Task: estimate the r²SCAN on r²SCAN+rVV10 geometries result for a surface Ru atom (bonded to O and 9 Ru, and to Ga of the adsorbate; 1.1 Å below the adsorbate-free surface's top heavy atom; one of 2 alike) beside reacted GaCl3 (split into ClGa (on Ru) and 2 × Cl (on Ru)) on (0001) face of ruthenium with 25% of its hcp hollows filled by oxygen in a 2×2 superstructure (adsorbed at an areal density of 0.99/nm²) (remark: other products may be lower).
Answer: Bader charge of Ru (ground state) 0.17 e and Bader charge of Ru (with the core hole, counting its charge) -0.14 e